Calculated properties

When monoclinic sodium trifluoroberyllate (P2_1/c) is calculated with r2SCAN+rVV10, the formation energy is -3.35 eV per atom.

When orthorhombic chromium thiobromide (Pmmn) is calculated with DFT (PBE), the formation energy is -0.77 eV per atom.

We ran r2SCAN meta-GGA on monoclinic Lu2Co15Cu2 intermetallic (C2/m) and found that its formation energy is -0.05 eV per atom.

When tetragonal rubidium sodium selenide RbNaSe (P4/nmm) is calculated with r2SCAN+rVV10, the formation energy is -1.31 eV per atom.

When monoclinic FeLiPO5 (C2/m) is calculated with r2SCAN+U, the formation energy is -2.03 eV per atom.

We ran r2SCAN meta-GGA on RbCuO2 (Cmcm) (no spin) and found that its formation energy is -1.14 eV per atom.

When hexagonal Ti2B2Sb (P-6m2) is calculated with DFT (PBE), the formation energy is -0.72 eV per atom.

When rhombohedral lithium lead bromide LiPbBr3 (R3c) is calculated with r2SCAN+rVV10, the formation energy is -1.30 eV per atom.

When orthorhombic lutetium gallium oxide Lu3GaO6 (Cmc2_1) is calculated with DFT-LDA, the formation energy is -3.48 eV per atom.

We ran DFT (PBE) on cubic HfMn intermetallic (Pm-3m) and found that its formation energy is -0.10 eV per atom.

We ran r2SCAN meta-GGA on cubic TiOsIrGa intermetallic (F-43m) and found that its formation energy is -0.73 eV per atom.

We ran r2SCAN meta-GGA on hexagonal sodium zinc phosphide NaZnP (P6_3/mmc) and found that its formation energy is -0.55 eV per atom.